DFT results

Compound & Case & Functional & Remark & Result \\
\hline
reaction Mo((CH3)3CN)2(C2H5)Cl* + H* → Mo((CH3)3CN)2Cl* + C2H6* on Mo(110) & - & harmonic transition-state theory on rev-vdW-DF2 & this method missed its lab check on barriers; a bond is so stretched that an adsorbate may be little more than its pieces; the barrier may be far too high, as the path may not begin at the reactant's lowest pose & 200 °C forward rate constant per site at unit coverages, log10(k/s⁻¹) 1.2; 300 °C forward rate constant per site at unit coverages, log10(k/s⁻¹) 3.2; 400 °C forward rate constant per site at unit coverages, log10(k/s⁻¹) 4.6 \\
bond-breaking step that turns adsorbed CH$_3$ into adsorbed CH$_2$ plus hydrogen adatom on Hf/N-terminated HfN(100) & - & harmonic transition-state theory on RPBE//rev-vdW-DF2 & the program warned about an electronic state & log10(k$_1$/s⁻¹), forward step, T = 200 °C -4.5; log10(k$_1$/s⁻¹), forward step, T = 300 °C -1.6; log10(k$_1$/s⁻¹), forward step, T = 400 °C 0.5; log10 of the site-normalized backward rate constant in s⁻¹ at unit coverages, 300 °C 5.7 \\
the reaction CH2NCHC(CH2)O* + O* → CH2C(O)CHNCH* + OH* on Cu(111) & - & harmonic transition-state theory on r2SCAN+rVV10//rev-vdW-DF2 & the same calculation in rev-vdW-DF2 missed its lab check on barriers & 200 °C forward rate constant per site at unit coverages, log10(k/s⁻¹) 3.0; 300 °C forward rate constant per site at unit coverages, log10(k/s⁻¹) 4.7; 400 °C forward rate constant per site at unit coverages, log10(k/s⁻¹) 6.0; log10 of the site-normalized backward rate constant in s⁻¹ at unit coverages, 300 °C 5.5 \\
the reaction AlF* → Al* + F* on Ir(111) & - & harmonic transition-state theory on RPBE//rev-vdW-DF2 & - & log10(k$_1$/s⁻¹), forward step, T = 200 °C -16.5; log10(k$_1$/s⁻¹), forward step, T = 300 °C -11.5; log10(k$_1$/s⁻¹), forward step, T = 400 °C -7.9; log10 of the site-normalized backward rate constant in s⁻¹ at unit coverages, 300 °C 11.0; log10 of the reactive uptake coefficient per gas-surface collision at T = 300 °C -1.5 \\
reaction SiH2N(C(CH3)(NCH3))(CH3)* → Me-amd* + SiH2* on Sc/Si-terminated ScSi(010) (axes c < a < b) & Me-amd: N,N'-dimethylacetamidinate & harmonic transition-state theory on optB88-vdW//rev-vdW-DF2 & the same calculation in rev-vdW-DF2 missed its lab check on barriers; the program warned about an electronic state & log10(k$_1$/s⁻¹), forward step, T = 200 °C 12.5; log10(k$_1$/s⁻¹), forward step, T = 300 °C 12.5; log10(k$_1$/s⁻¹), forward step, T = 400 °C 12.6; log10 of the site-normalized backward rate constant in s⁻¹ at unit coverages, 300 °C 4.0 \\
the reaction MoCl* + H* → Mo* + HCl* on Mo/Si-terminated tetragonal MoSi2(110) & - & harmonic transition-state theory on optB88-vdW//rev-vdW-DF2 & the same calculation in rev-vdW-DF2 missed its lab check on barriers; a lower minimum lies just before the saddle & 200 °C forward rate constant per site at unit coverages, log10(k/s⁻¹) -10.3; 300 °C forward rate constant per site at unit coverages, log10(k/s⁻¹) -6.3; 400 °C forward rate constant per site at unit coverages, log10(k/s⁻¹) -3.5 \\
SiF$_2$N(CH$_3$)$_2$(a) → SiFN(CH$_3$)$_2$(a) + F(a) on the Si-terminated (112) face of the tetragonal polymorph of WSi$_2$ & - & harmonic transition-state theory on rev-vdW-DF2 & this method missed its lab check on barriers & log10(k$_1$/s⁻¹), forward step, T = 200 °C 5.9; log10(k$_1$/s⁻¹), forward step, T = 300 °C 7.1; log10(k$_1$/s⁻¹), forward step, T = 400 °C 8.0 \\
dissociation of adsorbed Al(C$_2$H$_5$)$_3$F into Al(C$_2$H$_5$)$_3$* and F* on Al-terminated Al$_3$Ti(110) & - & harmonic transition-state theory on r2SCAN+rVV10//rev-vdW-DF2 & the same calculation in rev-vdW-DF2 missed its lab check on barriers; only an estimate, as no saddle converged; a reactant or product has no intact minimum & log10(k$_1$/s⁻¹), forward step, T = 200 °C 3.8; log10(k$_1$/s⁻¹), forward step, T = 300 °C 5.5; log10(k$_1$/s⁻¹), forward step, T = 400 °C 6.7 \\
CH$_3$CH$_2$C* dissociation to CH$_3$CHC* + H* at the (10$\bar{1}$1) surface of ruthenium & - & harmonic transition-state theory on rev-vdW-DF2 & this method missed its lab check on barriers & log10(k$_1$/s⁻¹), forward step, T = 200 °C 8.5; log10(k$_1$/s⁻¹), forward step, T = 300 °C 9.3; log10(k$_1$/s⁻¹), forward step, T = 400 °C 9.8; log10 of the site-normalized backward rate constant in s⁻¹ at unit coverages, 300 °C 8.1 \\
CH$_3$C(CH$_3$)N* dissociation to CH$_3$C(CH$_2$)N* + H* at the (111) surface of nickel & - & harmonic transition-state theory on r2SCAN+rVV10//rev-vdW-DF2 & the same calculation in rev-vdW-DF2 missed its lab check on barriers & log10(k$_1$/s⁻¹), forward step, T = 200 °C 4.5; log10(k$_1$/s⁻¹), forward step, T = 300 °C 5.9; log10(k$_1$/s⁻¹), forward step, T = 400 °C 6.8; log10 of the site-normalized backward rate constant in s⁻¹ at unit coverages, 300 °C 7.0 \\
the reaction CH4* → CH3* + H* on Co/Si-terminated CoSi(100) & - & harmonic transition-state theory on optB88-vdW//rev-vdW-DF2 & the same calculation in rev-vdW-DF2 missed its lab check on barriers & log10(k$_1$/s⁻¹), forward step, T = 200 °C 4.4; log10(k$_1$/s⁻¹), forward step, T = 300 °C 5.6; log10(k$_1$/s⁻¹), forward step, T = 400 °C 6.4; log10 of the site-normalized backward rate constant in s⁻¹ at unit coverages, 300 °C 8.8; log10 of the reactive uptake coefficient per gas-surface collision at T = 300 °C -6.0 \\
reaction cyclo[CH(Si)CHCHCHCH]* → (Cp)* + Si* on Si-terminated TaSi2(10-12) & - & harmonic transition-state theory on optB88-vdW//rev-vdW-DF2 & the same calculation in rev-vdW-DF2 missed its lab check on barriers & log10(k$_1$/s⁻¹), forward step, T = 200 °C 3.9; log10(k$_1$/s⁻¹), forward step, T = 300 °C 5.7; log10(k$_1$/s⁻¹), forward step, T = 400 °C 7.0; log10 of the site-normalized backward rate constant in s⁻¹ at unit coverages, 300 °C 6.9 \\
Al(C$_2$H$_5$)$_2$Cl(a) → Al(C$_2$H$_5$)Cl(a) + C$_2$H$_5$(a), RhAl(110), Al/Rh termination & - & harmonic transition-state theory on rev-vdW-DF2 & this method missed its lab check on barriers & log10(k$_1$/s⁻¹), forward step, T = 200 °C 9.9; log10(k$_1$/s⁻¹), forward step, T = 300 °C 10.5; log10(k$_1$/s⁻¹), forward step, T = 400 °C 10.9; log10 of the site-normalized backward rate constant in s⁻¹ at unit coverages, 300 °C 8.0; log10 of the reactive uptake coefficient per gas-surface collision at T = 300 °C 0.0 \\
the reaction TiI4* → TiI3* + I* on Si-terminated C54-TiSi2(111) precovered with 8.8 Si per nm² & 1.36 nm² cell & harmonic transition-state theory on rev-vdW-DF2 & this method missed its lab check on clean surfaces' barriers; may be too fast, as any rise to the separated fragments isn't counted & log10(k$_1$/s⁻¹), forward step, T = 200 °C 10.4; log10(k$_1$/s⁻¹), forward step, T = 300 °C 10.7; log10(k$_1$/s⁻¹), forward step, T = 400 °C 10.9; log10 of the reactive uptake coefficient per gas-surface collision at T = 300 °C 0.0 \\
surface reaction CH$_3$CHCH* → CH$_3$CCH* + H* on the Si-terminated MnP-type RhSi(011) surface (axes b < a < c) & - & harmonic transition-state theory on rev-vdW-DF2 & this method missed its lab check on barriers & log10(k$_1$/s⁻¹), forward step, T = 200 °C 3.0; log10(k$_1$/s⁻¹), forward step, T = 300 °C 4.6; log10(k$_1$/s⁻¹), forward step, T = 400 °C 5.7; log10 of the site-normalized backward rate constant in s⁻¹ at unit coverages, 300 °C 5.8 \\
surface step cyclo[CH$_2$CH$_2$CH$_2$CH$_2$CH$_2$CH$_2$CH$_2$CH]* → cyclo[CH$_2$CH$_2$CH$_2$CH$_2$CH$_2$CH$_2$CHCH]* + H* on the Al-terminated θ-CuAl$_2$(001) surface & - & harmonic transition-state theory on rev-vdW-DF2 & this method missed its lab check on barriers & log10(k$_1$/s⁻¹), forward step, T = 200 °C 3.5; log10(k$_1$/s⁻¹), forward step, T = 300 °C 5.2; log10(k$_1$/s⁻¹), forward step, T = 400 °C 6.4; log10 of the site-normalized backward rate constant in s⁻¹ at unit coverages, 300 °C 5.8 \\
bond-breaking step that turns adsorbed CH$_3$CH$_2$CH$_3$ into adsorbed CH$_3$CH$_2$CH$_2$ plus hydrogen adatom on Ni/Si-terminated NiSi(111) & - & harmonic transition-state theory on rev-vdW-DF2 & this method missed its lab check on barriers & log10(k$_1$/s⁻¹), forward step, T = 200 °C 0.9; log10(k$_1$/s⁻¹), forward step, T = 300 °C 2.8; log10(k$_1$/s⁻¹), forward step, T = 400 °C 4.2; log10 of the site-normalized backward rate constant in s⁻¹ at unit coverages, 300 °C -4.1; log10 of the reactive uptake coefficient per gas-surface collision at T = 300 °C -9.5 \\
MoO(OH)Cl$_2$* → MoOCl$_2$* + OH* on Si-terminated Mo$_3$Si(110) & - & harmonic transition-state theory on rev-vdW-DF2 & this method missed its lab check on barriers & log10(k$_1$/s⁻¹), forward step, T = 200 °C 8.8; log10(k$_1$/s⁻¹), forward step, T = 300 °C 9.6; log10(k$_1$/s⁻¹), forward step, T = 400 °C 10.1; log10 of the site-normalized backward rate constant in s⁻¹ at unit coverages, 300 °C 8.4 \\
splitting of adsorbed CH$_3$N into adsorbed CH$_2$N and one hydrogen adatom on the silicon-terminated (210) face of TiSi (axis lengths b < c < a) & - & harmonic transition-state theory on optB88-vdW//rev-vdW-DF2 & the same calculation in rev-vdW-DF2 missed its lab check on barriers & log10(k$_1$/s⁻¹), forward step, T = 200 °C 5.0; log10(k$_1$/s⁻¹), forward step, T = 300 °C 6.3; log10(k$_1$/s⁻¹), forward step, T = 400 °C 7.2; log10 of the site-normalized backward rate constant in s⁻¹ at unit coverages, 300 °C 10.7 \\
the reaction CH3CH(O)CH2N(CH2)CH2* → CH3CH(O)CH2NCH2* + CH2* on Ni-terminated δ-Ni2Si(100) (axes b < a < c) & - & harmonic transition-state theory on RPBE//rev-vdW-DF2 & - & log10(k$_1$/s⁻¹), forward step, T = 200 °C -0.3; log10(k$_1$/s⁻¹), forward step, T = 300 °C 2.1; log10(k$_1$/s⁻¹), forward step, T = 400 °C 3.8; log10 of the site-normalized backward rate constant in s⁻¹ at unit coverages, 300 °C 0.6 \\
CHCHCHCHCH* dissociation to CHCHCHCHC* + H* at the (111) surface of rhodium & - & harmonic transition-state theory on rev-vdW-DF2 & this method missed its lab check on barriers & log10(k$_1$/s⁻¹), forward step, T = 200 °C 10.6; log10(k$_1$/s⁻¹), forward step, T = 300 °C 11.0; log10(k$_1$/s⁻¹), forward step, T = 400 °C 11.4; log10 of the site-normalized backward rate constant in s⁻¹ at unit coverages, 300 °C 8.1 \\
dissociation of adsorbed Al(CH$_3$)Cl$_2$ into Al(CH$_3$)Cl* and Cl* on Al-terminated RuAl(100) & - & harmonic transition-state theory on RPBE//rev-vdW-DF2 & - & log10(k$_1$/s⁻¹), forward step, T = 200 °C 8.4; log10(k$_1$/s⁻¹), forward step, T = 300 °C 9.2; log10(k$_1$/s⁻¹), forward step, T = 400 °C 9.8; log10 of the site-normalized backward rate constant in s⁻¹ at unit coverages, 300 °C 11.0; log10 of the reactive uptake coefficient per gas-surface collision at T = 300 °C 0.0 \\
reaction Ti(N(CH3)2)2Cl2* + Al* → Ti(N(CH3)2)2Cl* + AlCl* on Al-terminated γ-TiAl(110) & - & harmonic transition-state theory on rev-vdW-DF2 & this method missed its lab check on barriers & 200 °C forward rate constant per site at unit coverages, log10(k/s⁻¹) 8.4; 300 °C forward rate constant per site at unit coverages, log10(k/s⁻¹) 9.2; 400 °C forward rate constant per site at unit coverages, log10(k/s⁻¹) 9.7; log10 of the site-normalized backward rate constant in s⁻¹ at unit coverages, 300 °C 2.0 \\
the reaction HCl* → Cl* + H* on Si-terminated IrSi(011) (axes b < a < c) & - & harmonic transition-state theory on r2SCAN+rVV10//rev-vdW-DF2 & the same calculation in rev-vdW-DF2 missed its lab check on barriers & log10(k$_1$/s⁻¹), forward step, T = 200 °C 12.1; log10(k$_1$/s⁻¹), forward step, T = 300 °C 12.1; log10(k$_1$/s⁻¹), forward step, T = 400 °C 12.1; log10 of the site-normalized backward rate constant in s⁻¹ at unit coverages, 300 °C -1.4; log10 of the reactive uptake coefficient per gas-surface collision at T = 300 °C 0.0 \\
dissociation of adsorbed CH$_3$CH into CH$_3$C* and H* on Al-terminated Al$_3$Ta(110) & - & harmonic transition-state theory on rev-vdW-DF2 & this method missed its lab check on barriers & log10(k$_1$/s⁻¹), forward step, T = 200 °C 5.1; log10(k$_1$/s⁻¹), forward step, T = 300 °C 6.5; log10(k$_1$/s⁻¹), forward step, T = 400 °C 7.5; log10 of the site-normalized backward rate constant in s⁻¹ at unit coverages, 300 °C 10.6 \\
bond-breaking step that turns adsorbed AlHF into adsorbed AlH plus fluorine adatom on Al/Co-terminated CoAl(110) & - & harmonic transition-state theory on rev-vdW-DF2 & this method missed its lab check on barriers & log10(k$_1$/s⁻¹), forward step, T = 200 °C -3.5; log10(k$_1$/s⁻¹), forward step, T = 300 °C -0.7; log10(k$_1$/s⁻¹), forward step, T = 400 °C 1.3; log10 of the site-normalized backward rate constant in s⁻¹ at unit coverages, 300 °C 12.0 \\
splitting of surface-bound SiI$_3$OCH(CH$_2$N(CH$_3$)$_2$)(CH$_3$) into surface-bound SiI$_2$OCH(CH$_2$N(CH$_3$)$_2$)(CH$_3$) and one I adatom on the NiSi$_2$(111) slab terminated by silicon & - & harmonic transition-state theory on RPBE//rev-vdW-DF2 & the reactant is unbound in this method, so this means little & log10(k$_1$/s⁻¹), forward step, T = 200 °C 10.3; log10(k$_1$/s⁻¹), forward step, T = 300 °C 10.8; log10(k$_1$/s⁻¹), forward step, T = 400 °C 11.2 \\
the reaction Al(N(CH3)2)(C2H5)2* → Al(C2H5)2* + N(CH3)2* on Al/Sc-terminated Al3Sc(111) & - & harmonic transition-state theory on r2SCAN+rVV10//rev-vdW-DF2 & the same calculation in rev-vdW-DF2 missed its lab check on barriers & log10(k$_1$/s⁻¹), forward step, T = 200 °C 7.0; log10(k$_1$/s⁻¹), forward step, T = 300 °C 8.1; log10(k$_1$/s⁻¹), forward step, T = 400 °C 8.9; log10 of the site-normalized backward rate constant in s⁻¹ at unit coverages, 300 °C 8.4; log10 of the reactive uptake coefficient per gas-surface collision at T = 300 °C 0.0 \\
step in which adsorbed CH$_3$OH and adsorbed O react to give adsorbed CH$_3$O and adsorbed OH on W(110) & - & harmonic transition-state theory on r2SCAN+rVV10//rev-vdW-DF2 & the same calculation in rev-vdW-DF2 missed its lab check on barriers; a lower minimum lies just before the saddle & 200 °C forward rate constant per site at unit coverages, log10(k/s⁻¹) 10.3; 300 °C forward rate constant per site at unit coverages, log10(k/s⁻¹) 10.6; 400 °C forward rate constant per site at unit coverages, log10(k/s⁻¹) 10.8 \\
dissociation of adsorbed SiClF into SiCl* and F* on Si-terminated CoSi$_2$(111) & - & harmonic transition-state theory on RPBE//rev-vdW-DF2 & - & log10(k$_1$/s⁻¹), forward step, T = 200 °C 2.8; log10(k$_1$/s⁻¹), forward step, T = 300 °C 4.5; log10(k$_1$/s⁻¹), forward step, T = 400 °C 5.8; log10 of the site-normalized backward rate constant in s⁻¹ at unit coverages, 300 °C 4.9 \\
step in which adsorbed CH$_2$NC(CH$_3$)NC and adsorbed O react to give adsorbed CHNC(CH$_3$)NC and adsorbed OH on Co(0001) & - & harmonic transition-state theory on RPBE//rev-vdW-DF2 & - & 200 °C forward rate constant per site at unit coverages, log10(k/s⁻¹) 3.3; 300 °C forward rate constant per site at unit coverages, log10(k/s⁻¹) 5.0; 400 °C forward rate constant per site at unit coverages, log10(k/s⁻¹) 6.3; log10 of the site-normalized backward rate constant in s⁻¹ at unit coverages, 300 °C 4.6 \\
the reaction Mo(NH2)(HF)* → Mo(NH2)* + HF* on Mo/N-terminated β-Mo2N(001) & - & harmonic transition-state theory on RPBE//rev-vdW-DF2 & only an estimate, as no saddle converged & log10(k$_1$/s⁻¹), forward step, T = 200 °C 10.0; log10(k$_1$/s⁻¹), forward step, T = 300 °C 10.6; log10(k$_1$/s⁻¹), forward step, T = 400 °C 11.0; log10 of the site-normalized backward rate constant in s⁻¹ at unit coverages, 300 °C 13.1 \\